DFT results

RPBE on rescaled r2SCAN geometries gives a freestanding 0.93 nm (100) film of AlMo3 [#223] (7 atomic planes, top and bottom surfaces both Al/Mo-terminated, 300 K, in-plane transport along the more conductive <100> direction) (remark: not checked against measurements) a width-normalized ballistic conductance at ΔEF = -0.2 eV of 7.48 G₀/nm, a width-normalized ballistic conductance at ΔEF = -0.1 eV of 7.81 G₀/nm, a width-normalized ballistic conductance at ΔEF = +0.1 eV of 6.69 G₀/nm and a width-normalized ballistic conductance at ΔEF = +0.2 eV of 7.43 G₀/nm.

PBEsol on rescaled r2SCAN geometries predicts that a freestanding 1.11 nm (111) film of Ir (iridium) [#225] (slab of 5 atomic layers, ordered F adlayer (7.8 atoms/nm²) on the top surface, 300 K, transport along [10-1]) (remark: not checked against measurements) has a G_ball/W of 21.5 G₀/nm, an area-specific ballistic conductance G_bal/A of 1.51 ×10¹⁵ S/m², a specific ballistic conductance (G/A) divided by its bulk value of 0.737, a ratio of electrical conductivity to that of the bulk for a common constant relaxation time of 0.495 and a ballistic conductance relative to the clean film along the same crystal direction of 0.815.

RPBE on rescaled r2SCAN geometries gives a free-standing 1.91 nm thick (111) film of Au [Fm-3m] (8 atomic layers, 300 K, current along [1-21]) (remark: not checked against measurements) a G_ball/W of 20.1 G₀/nm, an area-specific ballistic conductance G_bal/A of 0.803 ×10¹⁵ S/m², a specific ballistic conductance (G/A) divided by its bulk value of 0.960 and a ratio of electrical conductivity to that of the bulk for a common constant relaxation time of 0.964.

r2SCAN gives a freestanding 0.63 nm (100) film of Mo (molybdenum) [#229] (slab of 4 atomic layers, ordered Cl adlayer (10.1 atoms/nm²) on the top surface, 300 K, transport along [001]) (remark: not checked against measurements; the adsorbed atoms are so close that they probably repel and overlap) a width-normalized ballistic conductance at ΔEF = -0.2 eV of 7.58 G₀/nm, a width-normalized ballistic conductance at ΔEF = -0.1 eV of 5.86 G₀/nm, a width-normalized ballistic conductance at ΔEF = +0.1 eV of 5.96 G₀/nm and a width-normalized ballistic conductance at ΔEF = +0.2 eV of 6.98 G₀/nm.

RPBE on rescaled r2SCAN geometries gives a free-standing 1.13 nm thick (110) film of MoSi2 [I4/mmm] (5 atomic layers, with 5.6 H atoms/nm² adsorbed in an ordered layer on the top face, 300 K, current along [1-10]) (remark: not checked against measurements) a width-normalized ballistic conductance at ΔEF = -0.2 eV of 6.30 G₀/nm, a width-normalized ballistic conductance at ΔEF = -0.1 eV of 5.01 G₀/nm, a width-normalized ballistic conductance at ΔEF = +0.1 eV of 5.68 G₀/nm and a width-normalized ballistic conductance at ΔEF = +0.2 eV of 6.32 G₀/nm.

RPBE on rescaled r2SCAN geometries predicts that a freestanding 1.86 nm (100) film of NiAl (nickel monoaluminide) [#221] (13 atomic layers, Al-terminated on both sides, T = 300 K, transport along [011]) (remark: not checked against measurements) has a width-normalized ballistic conductance at ΔEF = -0.2 eV of 24.5 G₀/nm, a width-normalized ballistic conductance at ΔEF = -0.1 eV of 23.5 G₀/nm, a width-normalized ballistic conductance at ΔEF = +0.1 eV of 24.8 G₀/nm and a width-normalized ballistic conductance at ΔEF = +0.2 eV of 24.5 G₀/nm.

RPBE on rescaled r2SCAN geometries gives a freestanding 0.43 nm (111) film of RuAl (ruthenium monoaluminide) [#221] (5 atomic layers, Al-terminated on both sides, T = 300 K, transport along [10-1]) (remark: not checked against measurements; functionals differ widely on its moments) a G_ball/W of 3.89 G₀/nm, an area-specific ballistic conductance G_bal/A of 0.692 ×10¹⁵ S/m², a specific ballistic conductance (G/A) divided by its bulk value of 0.521 and a ratio of electrical conductivity to that of the bulk for a common constant relaxation time of 0.317.

r2SCAN on rescaled PBEsol geometries gives a free-standing 0.8 nm thick (110) film of CoAl [Pm-3m] (4 atomic layers, with 8.9 O atoms/nm² adsorbed in an ordered layer on the top face, 300 K, current along [001]) (remark: not checked against measurements) a width-normalized ballistic conductance at ΔEF = -0.2 eV of 7.99 G₀/nm, a width-normalized ballistic conductance at ΔEF = -0.1 eV of 9.45 G₀/nm, a width-normalized ballistic conductance at ΔEF = +0.1 eV of 9.24 G₀/nm and a width-normalized ballistic conductance at ΔEF = +0.2 eV of 8.61 G₀/nm.

RPBE on rescaled PBEsol geometries predicts that a free-standing 4.98 nm thick (111) film of Pt [Fm-3m] (22 atomic layers, 300 K, current along [10-1]) (remark: not checked against measurements) has a width-normalized ballistic conductance at ΔEF = -0.2 eV of 118 G₀/nm, a width-normalized ballistic conductance at ΔEF = -0.1 eV of 122 G₀/nm, a width-normalized ballistic conductance at ΔEF = +0.1 eV of 96.0 G₀/nm and a width-normalized ballistic conductance at ΔEF = +0.2 eV of 80.0 G₀/nm.

RPBE on rescaled r2SCAN geometries predicts that a freestanding 0.7 nm (10-10) film of Ru (elemental ruthenium) [#194] (6 atomic planes, Ru termination top and bottom with bulk-truncated d12 = 0.78 Å, ordered O adsorption on the top side, coverage 8.7 atoms/nm², 300 K, I ∥ [1-210]) (remark: not checked against measurements; functionals differ widely on its moments) has a G_ball/W of 12.5 G₀/nm, an area-specific ballistic conductance G_bal/A of 1.36 ×10¹⁵ S/m², a specific ballistic conductance (G/A) divided by its bulk value of 0.951, a ratio of electrical conductivity to that of the bulk for a common constant relaxation time of 0.602, a ratio of majority-spin to total ballistic conductance of 50 % and a ballistic conductance relative to the clean film along the same crystal direction of 0.783.

RPBE on rescaled r2SCAN geometries gives a freestanding 1.2 nm (110) film of TiN (titanium(III) nitride) [#225] (at 300 K, for charge transport in the [1-10] direction in a slab of 8 atomic planes) (remark: not checked against measurements) a G_ball/W of 11.9 G₀/nm, an area-specific ballistic conductance G_bal/A of 0.763 ×10¹⁵ S/m², a specific ballistic conductance (G/A) divided by its bulk value of 0.620 and a ratio of electrical conductivity to that of the bulk for a common constant relaxation time of 0.330.

PBEsol on rescaled r2SCAN geometries gives a freestanding 1.05 nm (110) film of RhAl (rhodium aluminide) [#221] (slab of 5 atomic layers, ordered N adlayer (8 atoms/nm²) on the top surface, 300 K, transport along [001]) (remark: not checked against measurements; functionals differ widely on its moments) a width-normalized ballistic conductance at ΔEF = -0.2 eV of 9.71 G₀/nm, a width-normalized ballistic conductance at ΔEF = -0.1 eV of 9.21 G₀/nm, a width-normalized ballistic conductance at ΔEF = +0.1 eV of 7.32 G₀/nm and a width-normalized ballistic conductance at ΔEF = +0.2 eV of 6.69 G₀/nm.

PBEsol on rescaled r2SCAN geometries predicts that a freestanding 1.77 nm (111) film of RuSi (ruthenium monosilicide) [#221] (21 atomic layers, Si-terminated on both sides, T = 300 K, transport along [10-1]) (remark: not checked against measurements) has a G_ball/W of 9.96 G₀/nm, an area-specific ballistic conductance G_bal/A of 0.438 ×10¹⁵ S/m², a specific ballistic conductance (G/A) divided by its bulk value of 0.969 and a ratio of electrical conductivity to that of the bulk for a common constant relaxation time of 0.747.

r2SCAN on rescaled PBEsol geometries gives a free-standing 0.43 nm thick (10-10) film of Co [P63/mmc] (4 atomic layers, both faces Co-terminated and cut 0.71 Å above the next layer, 300 K, current along [1-210]) (remark: not checked against measurements) a width-normalized ballistic conductance at ΔEF = -0.2 eV of 7.47 G₀/nm, a width-normalized ballistic conductance at ΔEF = -0.1 eV of 7.83 G₀/nm, a width-normalized ballistic conductance at ΔEF = +0.1 eV of 8.92 G₀/nm and a width-normalized ballistic conductance at ΔEF = +0.2 eV of 9.35 G₀/nm.

r2SCAN gives a freestanding 1.16 nm (100) film of TaP (tantalum monophosphide) [#109] (at 300 K, for charge transport in the [001] direction in a slab of 7 atomic planes) (remark: not checked against measurements; magnetic here, unlike the bulk, perhaps spuriously) a width-normalized ballistic conductance at ΔEF = -0.2 eV of 2.72 G₀/nm, a width-normalized ballistic conductance at ΔEF = -0.1 eV of 2.49 G₀/nm, a width-normalized ballistic conductance at ΔEF = +0.1 eV of 1.55 G₀/nm and a width-normalized ballistic conductance at ΔEF = +0.2 eV of 1.90 G₀/nm.

RPBE on rescaled r2SCAN geometries gives a free-standing 4.05 nm thick (110) film of Cu [Fm-3m] (32 atomic layers, 300 K, current along [1-10]) (remark: not checked against measurements) a G_ball/W of 58.7 G₀/nm, an area-specific ballistic conductance G_bal/A of 1.09 ×10¹⁵ S/m², a specific ballistic conductance (G/A) divided by its bulk value of 0.978 and a ratio of electrical conductivity to that of the bulk for a common constant relaxation time of 0.940.

RPBE on rescaled r2SCAN geometries gives a freestanding 1.15 nm (100) film of ZrN (zirconium(III) nitride) [#225] (at 300 K, for charge transport in the [001] direction in a slab of 5 atomic planes) (remark: not checked against measurements) a G_ball/W of 14.0 G₀/nm, an area-specific ballistic conductance G_bal/A of 0.943 ×10¹⁵ S/m², a specific ballistic conductance (G/A) divided by its bulk value of 0.915 and a ratio of electrical conductivity to that of the bulk for a common constant relaxation time of 0.801.

PBEsol on rescaled r2SCAN geometries predicts that a freestanding 0.66 nm (100) film of CoSi (cobalt monosilicide) [#198] (thickness: 12 atomic layers, both terminations: Co/Si, cut 0.87 Å above the next Co/Si layer, top-face adsorbate: N (ordered, 5.2 atoms/nm²), T: 300 K, current: in-plane <100> axis of higher conductance) (remark: not checked against measurements; functionals differ widely on its moments) has a width-normalized ballistic conductance at ΔEF = -0.2 eV of 1.06 G₀/nm, a width-normalized ballistic conductance at ΔEF = -0.1 eV of 2.41 G₀/nm, a width-normalized ballistic conductance at ΔEF = +0.1 eV of 2.49 G₀/nm and a width-normalized ballistic conductance at ΔEF = +0.2 eV of 2.53 G₀/nm.

r2SCAN predicts that a freestanding 3.02 nm (111) film of W (wolfram) [#229] (at 300 K, for charge transport in the [10-1] direction in a slab of 33 atomic planes) (remark: not checked against measurements) has a G_ball/W of 16.1 G₀/nm, an area-specific ballistic conductance G_bal/A of 0.413 ×10¹⁵ S/m², a specific ballistic conductance (G/A) divided by its bulk value of 0.522 and a ratio of electrical conductivity to that of the bulk for a common constant relaxation time of 0.273.

PBEsol on rescaled r2SCAN geometries predicts that a freestanding 1.51 nm (0001) film of Os (osmium) [#194] (at 300 K, for charge transport in the [1-100] direction in a slab of 7 atomic planes) (remark: not checked against measurements) has a G_ball/W of 26.5 G₀/nm, an area-specific ballistic conductance G_bal/A of 1.36 ×10¹⁵ S/m², a specific ballistic conductance (G/A) divided by its bulk value of 1.20 and a ratio of electrical conductivity to that of the bulk for a common constant relaxation time of 1.03.

RPBE on rescaled r2SCAN geometries predicts that a freestanding 0.43 nm (100) film of Mo3Si (trimolybdenum silicide) [#223] (3 atomic planes, top and bottom surfaces both Mo/Si-terminated, 300 K, in-plane transport along the more conductive <100> direction) (remark: not checked against measurements) has a width-normalized ballistic conductance at ΔEF = -0.2 eV of 5.43 G₀/nm, a width-normalized ballistic conductance at ΔEF = -0.1 eV of 5.48 G₀/nm, a width-normalized ballistic conductance at ΔEF = +0.1 eV of 5.15 G₀/nm and a width-normalized ballistic conductance at ΔEF = +0.2 eV of 5.34 G₀/nm.

RPBE on rescaled r2SCAN geometries predicts that a freestanding 1.83 nm (001) film of TiAl (titanium monoaluminide) [#123] (indices of the four-atom cell, 9 atomic layers, both faces Al-terminated, 300 K, current along [100]) (remark: not checked against measurements) has a width-normalized ballistic conductance at ΔEF = -0.2 eV of 16.9 G₀/nm, a width-normalized ballistic conductance at ΔEF = -0.1 eV of 17.0 G₀/nm, a width-normalized ballistic conductance at ΔEF = +0.1 eV of 13.5 G₀/nm and a width-normalized ballistic conductance at ΔEF = +0.2 eV of 11.9 G₀/nm.

PBEsol on rescaled r2SCAN geometries predicts that a freestanding 3.06 nm (001) film of NiSi (nickel monosilicide) [#62] (atomic layers: 44, termination: Si on Ni (both faces), unrelaxed first interlayer spacing: 0.59 Å, temperature: 300 K, current direction: [010]) (remark: not checked against measurements; a slightly lower magnetic state may exist) has a G_ball/W of 20.6 G₀/nm, an area-specific ballistic conductance G_bal/A of 0.522 ×10¹⁵ S/m², a specific ballistic conductance (G/A) divided by its bulk value of 0.903 and a ratio of electrical conductivity to that of the bulk for a common constant relaxation time of 0.777.

PBEsol on rescaled r2SCAN geometries gives a freestanding 0.71 nm (100) film of CoSi2 (cobalt disilicide) [#225] (5 atomic planes, Si termination on each side, ordered Cl adsorption on the top surface at 7.1 atoms nm⁻², [001] transport at 300 K) (remark: not checked against measurements) a G_ball/W of 6.90 G₀/nm, an area-specific ballistic conductance G_bal/A of 0.755 ×10¹⁵ S/m², a specific ballistic conductance (G/A) divided by its bulk value of 0.937, a ratio of electrical conductivity to that of the bulk for a common constant relaxation time of 0.676 and a ballistic conductance relative to the clean film along the same crystal direction of 0.924.

RPBE on rescaled r2SCAN geometries predicts that a free-standing 1.84 nm thick (100) film of Al3Sc [Pm-3m] (9 atomic layers, both faces Al-terminated, 300 K, current along [010]) (remark: not checked against measurements) has a G_ball/W of 11.3 G₀/nm, an area-specific ballistic conductance G_bal/A of 0.470 ×10¹⁵ S/m², a specific ballistic conductance (G/A) divided by its bulk value of 0.819 and a ratio of electrical conductivity to that of the bulk for a common constant relaxation time of 0.871.

r2SCAN predicts that a freestanding 0.19 nm (0001) film of Pd2Si (dipalladium silicide) [#189] (1 atomic layer, both faces Pd/Si-terminated and cut 1.75 Å above the next Pd/Si layer, 300 K, current along [11-20]) (remark: not checked against measurements) has a width-normalized ballistic conductance at ΔEF = -0.2 eV of 2.78 G₀/nm, a width-normalized ballistic conductance at ΔEF = -0.1 eV of 2.90 G₀/nm, a width-normalized ballistic conductance at ΔEF = +0.1 eV of 3.40 G₀/nm and a width-normalized ballistic conductance at ΔEF = +0.2 eV of 4.06 G₀/nm.

RPBE on rescaled r2SCAN geometries gives a free-standing 0.64 nm thick (001) film of TiSi2 [Fddd] (with a the shortest axis and c the longest, 3 atomic layers, with 5.1 Cl atoms/nm² adsorbed in an ordered layer on the top face, 300 K, current along [100]) (remark: not checked against measurements) a G_ball/W of 4.52 G₀/nm, an area-specific ballistic conductance G_bal/A of 0.542 ×10¹⁵ S/m², a specific ballistic conductance (G/A) divided by its bulk value of 0.820, a ratio of electrical conductivity to that of the bulk for a common constant relaxation time of 0.370 and a ballistic conductance relative to the clean film along the same crystal direction of 0.873.

RPBE on rescaled r2SCAN geometries gives a free-standing 0.37 nm thick (101) film of CuAl2 [I4/mcm] (6 atomic layers, both faces Al-terminated and cut 0.34 Å above the next Cu layer, 300 K, current along [1-1-1]) (remark: not checked against measurements) a G_ball/W of 4.09 G₀/nm, an area-specific ballistic conductance G_bal/A of 0.830 ×10¹⁵ S/m², a specific ballistic conductance (G/A) divided by its bulk value of 0.854 and a ratio of electrical conductivity to that of the bulk for a common constant relaxation time of 0.422.

r2SCAN gives a free-standing 1.17 nm thick (110) film of Ta [Im-3m] (5 atomic layers, with 6.5 O atoms/nm² adsorbed in an ordered layer on the top face, 300 K, current along [1-1-1]) (remark: not checked against measurements) a width-normalized ballistic conductance at ΔEF = -0.2 eV of 15.5 G₀/nm, a width-normalized ballistic conductance at ΔEF = -0.1 eV of 15.3 G₀/nm, a width-normalized ballistic conductance at ΔEF = +0.1 eV of 14.3 G₀/nm and a width-normalized ballistic conductance at ΔEF = +0.2 eV of 14.1 G₀/nm.

r2SCAN gives a freestanding 0.44 nm (11-20) film of TaN (tantalum(III) nitride) [#187] (at 300 K, for charge transport in the [0001] direction in a slab of 3 atomic planes) (remark: not checked against measurements; magnetic here, unlike the bulk, perhaps spuriously) a G_ball/W of 4.67 G₀/nm, an area-specific ballistic conductance G_bal/A of 0.822 ×10¹⁵ S/m², a specific ballistic conductance (G/A) divided by its bulk value of 34.8, a ratio of electrical conductivity to that of the bulk for a common constant relaxation time of 51.2 and a ratio of majority-spin to total ballistic conductance of 51 %.

r2SCAN predicts that a freestanding 1.35 nm (110) film of Rh (elemental rhodium) [#225] (at 300 K, for charge transport in the [001] direction in a slab of 10 atomic planes) (remark: not checked against measurements; magnetic here, unlike the bulk, perhaps spuriously; functionals differ widely on its moments) has a width-normalized ballistic conductance at ΔEF = -0.2 eV of 23.7 G₀/nm, a width-normalized ballistic conductance at ΔEF = -0.1 eV of 21.8 G₀/nm, a width-normalized ballistic conductance at ΔEF = +0.1 eV of 19.8 G₀/nm and a width-normalized ballistic conductance at ΔEF = +0.2 eV of 19.9 G₀/nm.

PBEsol on rescaled r2SCAN geometries gives a free-standing 0.69 nm thick (100) film of TaAs [I41md] (4 atomic layers, 300 K, current along [001]) (remark: not checked against measurements; very sensitive to the Fermi level) a width-normalized ballistic conductance at ΔEF = -0.2 eV of 2.09 G₀/nm, a width-normalized ballistic conductance at ΔEF = -0.1 eV of 1.52 G₀/nm, a width-normalized ballistic conductance at ΔEF = +0.1 eV of 1.95 G₀/nm and a width-normalized ballistic conductance at ΔEF = +0.2 eV of 2.99 G₀/nm.